Simulation summary

| Compound | Space group | Case | Method | Remark | Result |
|---|---|---|---|---|---|
| aqueous cleavage of the B-O bond of B(OH)2-OPO(OH)2 (a cluster model of borophosphosilicate glass) by HF with H3O⁺ | - | with 3 extra water molecules treated explicitly, 1 mol L⁻¹ preassembled etchant, via an associative pathway | B3LYP-D4/C-PCM | this method missed its lab check | free energy difference at 25 °C between the two points that fix the ωB97M-V barrier (upper minus lower) 25.7 kJ/mol |
| 5-layer stack of BN in Ab Ca Ac Cb Bc stacking | - | atomic planes listed from the bottom, A/B/C for anions and a/b/c for cations | HSE06 on r2SCAN+rVV10 geometries | not checked against measurements | conduction band minimum at M relative to the top vacuum level -0.976 eV; wavefunction weight on layer 1 from the bottom at the conduction band edge Ec 2 %; wavefunction weight on layer 2 from the bottom at the conduction band edge Ec 9 %; wavefunction weight on layer 3 from the bottom at the conduction band edge Ec 26 %; wavefunction weight on layer 4 from the bottom at the conduction band edge Ec 40 %; wavefunction weight on layer 5 from the bottom at the conduction band edge Ec 24 % |
| O vacancy in the vicinity of the a-InGa₃Zn₂O₈/a-HfO₂ interface | - | 6.3 Å into the amorphous InGa3Zn2O8 from interface 1, total charge +2, reaction: H in the O vacancy + H on a nearby anion → the vacancy + H2 | HSE06 | one path at one site in one model; the H2 is bound to the site; the end is hardly a minimum; not checked against measurements | energy of reaction (final minus initial state) 1.24 eV |
| missing N atom near the interface of a Si₄O₅N₂ film on Si(001) | - | 1.7 Å from interface 1 in a-Si₄O₅N₂, coordinated by 3 Si | HISS | one site in one model; a lower state of another sort isn't counted; not converged with the cell's size; the same calculation in HSE06 missed its lab check | spacing of the (q/q−1) and (q+1/q) charge transition levels, U_eff = ε(q/q−1) − ε(q+1/q), at q = 0 -1.12 eV |
| gaseous WO2 | - | name: tungsten dioxide | PBE0-D3(BJ)//ωB97X-D3(BJ) | not checked against measurements | vertical ionization potential 8.78 eV; first adiabatic ionization energy 8.71 eV; vertical electron affinity EA_v 1.93 eV; adiabatic electron affinity Eea 2.09 eV; VDE (anion) 2.31 eV |
| aminated monoclinic HfO2(001), with 3.8 bridging NH2 and 3.8 bridging OH per nm² | - | O atom (bonded to H and C; donating an H bond to O) of intact adsorbed acetic acid, coverage 0.95 per nm² | r2SCAN ΔSCF on r2SCAN+rVV10 geometries | not checked against measurements; the surface is metastable, as it has a lower form; at best metastable, as a reacted form is lower; a bond of the surface opens | XPS chemical shift of O 1s vs. O bonded to H and C in the free AcOH molecule -2.82 eV; initial-state part of the O 1s shift (relative to O bonded to H and C in gaseous AcOH) -1.26 eV; final-state (screening) part of the O 1s shift (relative to O bonded to H and C in gaseous AcOH) -1.56 eV |
| Si3Ge (P-4m2) with As on 2.08% of the Si sites (7.5×10²⁰ cm⁻³) | - | ordered alloy, periodic array of neutral dopants, site beside 2 Si and 2 Ge, at the undoped r2SCAN lattice, site symmetry mm2, no spin-orbit coupling | LAK on r2SCAN geometries | the same calculation in HSE06 missed its lab check; another form is close in energy, and other methods may prefer it | m*_opt (undoped host, rigid bands, same electron concentration) 0.456 m_0; unscreened plasma energy of the undoped host in the rigid-band approximation at the same electron concentration 1.51 eV |
| wurtzite GaN | P63mc | interstitial N next to interstitial N, charge +1, spin 1/2, about C1 symmetry, nucleus: N with 1 N at 1.39 Å and 3 Ga at 1.95 to 2.05 Å, 1.39 Å from the atom with the most spin | r2SCAN on HSE06 geometries | - | ¹⁴N nuclear quadrupole coupling constant 4.29 MHz; N↑ − N↓ in the atom's Voronoi cell 0.054 electrons |
| H-terminated Si(100)-(2×1), one H per dimer atom | - | etch step (*O)2(*SiH)SiF + HF(g) + H2O(g) → (*O)2SiF2 + *SiH2 + H2O(g) (HF breaking the Si-Si dimer bond, with H2O as the proton's relay; O inserted in two of its back bonds), in-plane supercell area: 1.18 nm2 | HSE06-D3(BJ)//r2SCAN+rVV10 | not checked against measurements | E_coads of both molecules before reaction (negative if bound) -0.73 eV; energy of reaction between the separated reactants and the separated products -1.78 eV; reaction energy before product desorption, relative to the separated reactants -1.97 eV; energy of the desorbed gaseous product relative to its adsorbed state 0.19 eV |
| gas-phase reaction Al(CH3CH(CH3)O)(CH3)2 + Si(NH2)4 → Al(CH3)2(NH2) + Si(NH2)3(OCH(CH3)2) | - | second reactant: a molecular model of an amino group; surface modeled: silicon nitride | ωB97M-V//ωB97X-D3(BJ) | not checked against measurements; the pair has a much lower bound form, so the molecule may stay on the site instead | enthalpy change of the reaction at 298 K -4.4 kJ/mol; reaction Gibbs free energy (T = 100 °C, p = 1 bar) -5.6 kJ/mol; reaction Gibbs free energy (T = 200 °C, p = 1 bar) -6.1 kJ/mol; reaction Gibbs free energy (T = 300 °C, p = 1 bar) -6.7 kJ/mol; reaction Gibbs free energy (T = 400 °C, p = 1 bar) -7.3 kJ/mol |
| second intermediate in the aqueous cleavage of the Si-N bond of SiF3-N(SiH3)2 (a cluster model of silicon nitride) by two HF | - | 3 further explicit waters, etchant at 1 mol/L, its parts already together, associative path; at this point: adduct | B3LYP-D4/C-PCM | - | distance between the central Si and the leaving N 1.953 angstrom |
| C1 W2 | P-31m | neutral W vacancy defect | RPBE on r2SCAN geometries | not checked against measurements | formation energy relative to bulk W 1.39 eV |
| oxidative addition reaction IrCl₃ + HCl → IrHCl₄ in the gas phase | - | - | ωB97X-D3(BJ) | - | triplet-path activation entropy from the free reactants (298 K, 1 bar) -147.7 J/(mol K); zero-point vibrational energy (ZPVE) contribution to the enthalpy of activation from the isolated reactants on the triplet surface 1.3 kJ/mol |
| gaseous SiCpCl2⁺ | - | singlet, cation of: dichloro(cyclopentadienyl)silicon | ωB97X-D3(BJ) | - | net Hirshfeld charge on the Si atom 0.48 e; sum of Hirshfeld atomic charges over the C5H5 ligand 0.46 e; Hirshfeld charge q(Cl) per atom 0.03 e |
| AlN in the NaCl (B1) structure containing 4.17% zinc and 4.17% zirconium on the metal sites | - | cell and ions relaxed to zero stress, single Al₄₄Zn₂Zr₂N₄₈ SQS cell | GGA-PBEsol | not checked against measurements | a-axis length 4.091 angstrom |
| wurtzite AlN alloyed with Ca and Hf at 4.17% and 4.17% of the cation sites, respectively | - | zero stress, single Al₄₄Ca₂Hf₂N₄₈ SQS, homogeneous polarization switching via the nonpolar h-BN-like phase | GGA-PBEsol | the same calculation in r2SCAN+rVV10 missed its lab check; real films switch at far lower fields | intrinsic coercive field from the maximum slope of the switching path, forward 23.0 MV/cm; theoretical intrinsic coercivity from the steepest slope of the polarization-reversal path, backward 22.8 MV/cm |